DFT results

compound; system; method; result
bare monoclinic HfO2(-111); etch step SF6(g) → 3 F (each on 1 Hf) + SF3 (near the surface, with no covalent bond to it), where the SF3 is held as a cation (SF6 breaking its S-F bond), 1.31 nm² cell; r2SCAN+rVV10; ZPVE correction to the adsorption energy before reaction 0.01 eV
H-covered Si(001)-2×1 with rebonded SB steps; "reaction SnCl4(g) + H* → SnCl3* + HCl(g) (exchange with a surface group; the two bonds swap partners) at a surface Si atom that is rebonded to a step, 4.73 nm² cell"; r2SCAN+rVV10; "change in zero-point energy on adsorption, before reaction 0.01 eV; ΔE_ZPE of the overall reaction, from separated reactants to separated products -0.04 eV"
SiO2(101) surface (α-cristobalite) bearing 4.9 OH/nm² as single silanols; reaction O-H* + Mo(NMe2)4 → O-Mo(NMe2)3* + HNMe2 (first ligand exchange), 1.63 nm² slab cell; r2SCAN+rVV10; change in zero-point energy on adsorption, before reaction -0.01 eV